Formula; Case; Method; Remark; Result
HF/a-Al2O3, clean amorphous surface; associative (non-dissociative) adsorption at 0.90 nm⁻²; r2SCAN+rVV10; "not checked against measurements; one small patch, and a learned potential made the glass; at best metastable, as a reacted form is lower in r2SCAN+rVV10"; binding energy to the surface (negative if bound) -1.00 eV
hexagonal close-packed Ru(0001) with one N adsorbate per cell; A = 101 Å² per surface cell; r2SCAN; -; mean Ru–N bond distance across the interface between added atoms and substrate 1.92 Å
an O vacancy near the interface of amorphous SiO2 on amorphous InGaZnO4; 5.6 Å into the amorphous SiO2 from interface 1, at a site bonded to 2 Si; TASK; "one site in one model; not converged with the cell's size; the same calculation in HSE06 missed its lab check"; U_eff = E(q+1) + E(q−1) − 2E(q) at q = +1 0.05 eV
missing oxygen atom in amorphous In-Ga-Zn oxide with In, Ga and Zn in the atomic ratio 2:1:2; mean over 5 sites with 1 In + 1 Ga + 1 Zn around the O site, Fermi level at the conduction band minimum, against ½O2; HSE06; "a learned potential made the glass; not checked against measurements; some of its traps are shallow in r2SCAN, and may ionise in a larger cell"; E_form, charge state 0 3.39 eV